First-principles data

monoclinic Co2Ni2SiGe [Pm, #6] ([001] axis strained uniaxially by +1.5%) was studied in PET-OMat-S (machine-learned potential), where its energy relative to the unstrained cell equals 1.584 meV/atom and its uniaxial stress, positive in tension equals 2.890 GPa. Within r²SCAN, orthorhombic SnSi2Ge3 [Imm2, #44] ([001] axis strained uniaxially by -0.5%) is found to have an energy relative to the unstrained cell of 0.213 meV/atom and a uniaxial stress, positive in tension of -0.507 GPa.